{"formula": "clean (0001) surface of ruthenium in comparison with amorphous Al2O3 bearing 7.2 OH per square nanometer", "case": "initial uptake of trimethylaluminium after the inhibitor aniline (100 Pa; a full layer wherever it stays), precursor at 10 Pa", "xc": "transition-state theory on r²SCAN+rVV10 (no better than guessing on published processes)", "remark": "this method missed its lab check on sticking probabilities; first steps on ideal surfaces, not a film's selectivity; one patch of a glass that a learned potential made; the slab has a lower form; this approach missed its lab check on selectivity; uptake on Ru(0001) may be too high", "log10 of the uptake rate ratio of Ru(0001) to Al2O3 at 150 °C": 0.0}